DD-PBE0 on HSE06 geometries run on wurtzite GaN [P63mc], Fe on Ga's site next to interstitial Be, charge +1, spin 2, about Cs symmetry, nucleus: Ga with 4 N at 1.92 to 1.96 Å, 3.23 Å from the atom with the most spin finished: ⁶⁹Ga quadrupole coupling constant = 5.09 MHz, spin density integrated over the atom's Voronoi cell = 0.009 electrons